crystalline SiO₂ in the α-cristobalite form, (101) face, with 4.9 F atoms/nm², ligand transfer F* + Sn(CH3)4 → CH3* + SnF(CH3)3, which hands CH3 to a top Si atom (originally bonded to 3 O and 1 F), 1.63 nm² cell by RPBE//r2SCAN+rVV10 (remark: r2SCAN+rVV10 missed its lab check on barriers) -> activation barrier relative to the adsorbed state 1.91 eV, transition state energy with respect to the separated reactants 2.28 eV, barrier for the reverse step, starting from the adsorbed products 1.76 eV, overall barrier including desorption (largest rise from any state to a later one) 2.28 eV